crystal  case  theory  remark  result
a-SiO2 with an OH site density of 4.1 sites/nm²  reaction O-H* + Hf(MeCp)2Me(OMe) → O-Hf(MeCp)2Me* + MeOH (Hf(MeCp)2Me(OMe) = methoxo(methyl)bis(methylcyclopentadienyl)hafnium) at a full inhibitor layer of acetic acid (bound by AcOH + OH* → C2H3O2* + H2O; 3.4 per nm²), less one molecule per cell,, simulation cell cross-section 1.45 nm²  optB88-vdW//r2SCAN+rVV10  not checked against measurements; one patch of a glass that a learned potential made; the slab has a lower form  apparent barrier (transition state vs. separated reactants) -0.47 eV; activation energy from the adsorbed state 0.87 eV; shift of the transition-state energy by the inhibitor, inhibited less uninhibited surface, each at its best site 0.70 eV; final-state energy with products adsorbed, relative to reactants at infinite separation -0.69 eV; net reaction energy with reactants and products at infinite separation -0.73 eV
bare W(110)  reaction Ru(tmm)(CO)3 → Ru(tmm)(CO)2* + CO* (Ru(tmm)(CO)3 = tricarbonyl(trimethylenemethane)ruthenium) at a full inhibitor layer of butanal (bound by butanal → C4H7O* + ½ H2; 4.0 per nm²), 1.48 nm² cell  optB88-vdW//r2SCAN+rVV10  not checked against measurements; the inhibitors move aside, over an unknown barrier  apparent barrier (transition state vs. separated reactants) 0.93 eV; activation energy from the adsorbed state 1.47 eV; shift of the transition-state energy by the inhibitor, inhibited less uninhibited surface, each at its best site 5.48 eV; final-state energy with products adsorbed, relative to reactants at infinite separation -0.10 eV
bare Cu(111)  reaction Ru(tmm)(CO)3 → Ru(CO)3* + tmm* (Ru(tmm)(CO)3 = tricarbonyl(trimethylenemethane)ruthenium) at a full inhibitor layer of 1-octanethiol (bound by OctSH → C8H17S* + ½ H2; 6.1 per nm²), 1.48 nm² cell  optB88-vdW//r2SCAN+rVV10  not checked against measurements; from a constrained structure, not a true saddle; the inhibitors move aside, over an unknown barrier  apparent barrier (transition state vs. separated reactants) 8.65 eV; activation energy from the adsorbed state 9.11 eV; shift of the transition-state energy by the inhibitor, inhibited less uninhibited surface, each at its best site 8.75 eV
clean Si(100)-p(2×2) with buckled dimers  reaction GeCl4 → GeCl3* + Cl*, simulation cell cross-section 1.18 nm²  HSE06-D3(BJ)//r2SCAN+rVV10  r2SCAN+rVV10 missed its lab check on barriers; a lower path may exist  apparent barrier (transition state vs. separated reactants) -0.53 eV
amorphous Al2O3 with 7.2 OH per nm²  reaction benzotriazole → C6H4N3* + H* (by N-H scission), 1.11 nm² cell  r2SCAN+rVV10  this method missed its lab check on barriers; a higher saddle may lie on the way; one patch of a glass that a learned potential made; other bonds change too; the slab has a lower form  apparent barrier (transition state vs. separated reactants) -1.02 eV
amorphous Ta2O5 with 4.7 OH per nm²  reaction O-[C5H13O2Si]* + MoO2Cl2 → O-MoO2Cl* + [C5H13O2Si]Cl at a full inhibitor layer of trimethoxy(propyl)silane (bound by Si(nPr)(OMe)3 + H* → SiC5H13O2* + CH4O; 1.6 per nm²), less one molecule per cell,, 1.27 nm² cell  r2SCAN+rVV10  not checked against measurements; an unconfirmed saddle; one patch of a glass that a learned potential made; the slab has a lower form  apparent barrier (transition state vs. separated reactants) 0.75 eV; activation energy from the adsorbed state 1.92 eV
amorphous Si3N4 film surface with NH2 and NH site densities of 4.3 and 4.3 nm⁻², respectively  reaction [C5H7O2]* + Ru(cymene)(chd) → [C5H7O2]Ru(cymene)* + chd (Ru(cymene)(chd) = (1,3-cyclohexadiene)(p-cymene)ruthenium) at a full inhibitor layer of acetylacetone (enol) (bound by Hacac + NH2* → C5H7O2* + NH3; 3.4 per nm²), less one molecule per cell,, simulation cell cross-section 1.16 nm²  HSE06-D3(BJ)//r2SCAN+rVV10  not checked against measurements; from a constrained structure, not a true saddle; its edge-sharing tetrahedra may be unusually reactive; one patch of a glass that a learned potential made; the products lie above the transition state; the slab has a lower form  apparent barrier (transition state vs. separated reactants) 2.11 eV
amorphous InGaZnO4 with 6.9 OH per nm²  reaction [C4H9S]* + Hf(NMe2)4 → NMe2* + [C4H9S]Hf(NMe2)3 (Hf(NMe2)4 = tetrakis(dimethylamido)hafnium) at a full inhibitor layer of butanethiol (bound by BuSH + OH* → C4H9S* + H2O; 5.2 per nm²), less one molecule per cell,, 1.16 nm² cell  HSE06-D3(BJ)//r2SCAN+rVV10  not checked against measurements; from a constrained structure, not a true saddle; one patch of a glass that a learned potential made; the slab has a lower form  apparent barrier (transition state vs. separated reactants) 1.09 eV; activation energy from the adsorbed state 1.72 eV
bare Ru(0001)  reaction [C4H10O3P]H* + Ru(EtCp)2 → [C4H10O3P]Ru(EtCp)* + EtCpH (Ru(EtCp)2 = bis(ethylcyclopentadienyl)ruthenium) at a full inhibitor layer of butylphosphonic acid (bound by BuPO3H2 → PC4H10O3* + ½ H2; 5.7 per nm²), 1.57 nm² cell  rev-vdW-DF2//r2SCAN+rVV10  not checked against measurements; from a constrained structure, not a true saddle; the reference layer relaxed to a lower form  apparent barrier (transition state vs. separated reactants) 7.08 eV; activation energy from the adsorbed state 7.68 eV
Co(0001) (clean surface)  reaction WCl5 → WCl4* + Cl*, simulation cell cross-section 0.84 nm²  rev-vdW-DF2//r2SCAN+rVV10  r2SCAN+rVV10 missed its lab check on barriers  apparent barrier (transition state vs. separated reactants) -3.64 eV
clean amorphous HfO2  reaction [C6H7N]* + MoCl5 → [C6H7N]·MoCl5 at a full inhibitor layer of aniline (bound by aniline → C6H6N* + H*; 1.7 per nm²), simulation cell cross-section 1.19 nm²  r2SCAN+rVV10  not checked against measurements; one patch of a glass that a learned potential made  apparent barrier (transition state vs. separated reactants) -1.12 eV; activation energy from the adsorbed state 1.47 eV; net reaction energy with reactants and products at infinite separation 1.03 eV
Si44N62H26 supercell representing amorphous SiN:H with 20 at% H  reaction Si-H + CH3OH → Si-OCH3 + H2 of one molecule with one Si-H bond, attack at a single representative 1.47 Å bond, on a four-coordinate Si with H at 1.47 Å and N at 1.70, 1.73 and 1.78 Å, departing H bound to 1 Si  r2SCAN on r2SCAN+rVV10 geometries  barely checked against measurements; the glass is a bond-switching model; probably about 0.2 eV too low, to judge by coupled cluster on molecules  TS energy (relative to the isolated molecule and bare glass) 2.45 eV; E_a (from the molecule's lowest state next to the bond) 1.56 eV
amorphous GeO2  reaction Ge-O + H2O → Ge-OH + H-O of one molecule with one Ge-O bond, mean over 3 typical bonds  r2SCAN+rVV10  barely checked against measurements; a learned potential made the glass; probably about 0.2 eV too low, to judge by coupled cluster on molecules; at some sites the attacked bond doesn't fully break  TS energy (relative to the isolated molecule and bare glass) 0.70 eV
clean (100)-oriented TiN surface  reaction TiCl4 → TiCl3* + Cl* at a full inhibitor layer of acetylacetone (enol) (bound by Hacac → C5H7O2* + ½ H2; 3.4 per nm²), less one molecule per cell,, simulation cell cross-section 1.78 nm²  rev-vdW-DF2//r2SCAN+rVV10  not checked against measurements; from a constrained structure, not a true saddle; the top may be a constrained point on the way into the layer  apparent barrier (transition state vs. separated reactants) -0.49 eV; shift of the transition-state energy by the inhibitor, inhibited less uninhibited surface, each at its best site 2.12 eV
bare Mo(110)  reaction C2H5O* + H2O → EtOH + OH* at a full inhibitor layer of ethanol (bound by EtOH → C2H5O* + ½ H2; 5.9 per nm²), 1.54 nm² cell  r2SCAN+rVV10  this method missed its lab check on layers' densities and losses; a barrierless path may exist; the reference surface relaxed to a lower form  apparent barrier (transition state vs. separated reactants) -0.56 eV
hydrogenated amorphous silicon carbonitride (SiCN:H) with 21% H (modelled as Si46N32C26H28)  reaction Si-N + NH3 → Si-NH2 + H-N of one molecule with one Si-N bond, lowest found in a search over such bonds  PBE0-D3(BJ) on r2SCAN+rVV10 geometries  barely checked against measurements; the glass is a bond-switching model; this glass's gap and easiest reactions may be those of defects; probably about 0.2 eV too low, to judge by coupled cluster on molecules; the molecule may have easier ways to react  TS energy (relative to the isolated molecule and bare glass) -0.22 eV
pristine C54-TiSi2(001)  reaction MoO2Cl2 → MoO2Cl* + Cl* at a full inhibitor layer of ethanol (bound by EtOH → C2H5O* + H*; 5.1 per nm²), simulation cell cross-section 1.57 nm²  r2SCAN+rVV10  not checked against measurements; from a constrained structure, not a true saddle; the slab has a lower form; the top may be a constrained point on the way into the layer  apparent barrier (transition state vs. separated reactants) -0.26 eV
amorphous ZrO2  reaction Zr-O + NH3 → Zr-NH2 + H-O of one molecule with one Zr-O bond, lowest found in a search over such bonds  PBE0-D3(BJ) on r2SCAN+rVV10 geometries  barely checked against measurements; a learned potential made the glass; probably about 0.2 eV too low, to judge by coupled cluster on molecules; the search is unsure in glasses with a metal; the molecule may have easier ways to react; the attacked bond doesn't fully break  TS energy (relative to the isolated molecule and bare glass) 0.13 eV
hydrogenated amorphous silicon carbonitride (SiCN:H) with 39% H (modelled as Si36N22C28H54)  reaction Si-N + HCl → Si-Cl + H-N of one molecule with one Si-N bond, at one 1.77 Å bond picked for a low transition state, with the attacked Si bonded to 1 H, 1 N and 2 C, and the leaving N to 1 H and 2 Si at angles of 114° and 121° to the bond  r2SCAN+rVV10  barely checked against measurements; the glass is a bond-switching model; probably about 0.2 eV too low, to judge by coupled cluster on molecules; the highest of 2 saddles; a higher saddle may lie on the way  TS energy (relative to the isolated molecule and bare glass) -0.16 eV; E_a (from the molecule's lowest state next to the bond) 0.24 eV
La2Si2O7 in the amorphous state  reaction La-O + H2O → La-OH + H-O of one molecule with one La-O bond, one site picked for a low TS, d(La–O) = 2.75 Å, CN(attacked La) = 8 O, CN(leaving O) = 1 Si + 2 La, angles to the bond at O = 92°, 98°  r2SCAN on r2SCAN+rVV10 geometries  barely checked against measurements; a learned potential made the glass; other bonds change too; probably about 0.2 eV too low, to judge by coupled cluster on molecules; the search is unsure in glasses with a metal; the attacked bond doesn't fully break; the product is barely a minimum  TS energy (relative to the isolated molecule and bare glass) -0.52 eV; E_a (from the molecule's lowest state next to the bond) 0.14 eV
model native oxide of W: a-WO3, 4.1 OH nm⁻²  reaction O-[C4H13NSi]* + HfCl4 → O-HfCl3* + [C4H13NSi]Cl at a full inhibitor layer of bis(dimethylamino)dimethylsilane (bound by SiMe2(NMe2)2 + 2 H* → SiC4H13N* + C2H7N; 2.0 per nm²), less one molecule per cell,, simulation cell cross-section 1.46 nm²  HSE06-D3(BJ)//r2SCAN+rVV10  not checked against measurements; one patch of a glass that a learned potential made; the product isn't quite the equation's  apparent barrier (transition state vs. separated reactants) 1.12 eV; activation energy from the adsorbed state 3.18 eV; final-state energy with products adsorbed, relative to reactants at infinite separation -0.76 eV
Si27C18O45H54 supercell representing low-k OSG (SiCOH) with 2 terminal methyls per 3 Si  reaction Si-CH3 + NH3 → Si-NH2 + CH4 of one molecule with one Si-CH3 bond, attack at the Si of one SiO3C1 unit, 1.83 Å bond picked for low final-state energy, leaving C attached to 3 H and 1 Si at 110°, 111° and 113° to this bond  PBE0-D3(BJ) on r2SCAN+rVV10 geometries  barely checked against measurements; the glass is a bond-switching model; probably about 0.2 eV too low, to judge by coupled cluster on molecules  TS energy (relative to the isolated molecule and bare glass) 2.00 eV; E_a (from the molecule's lowest state next to the bond) 2.21 eV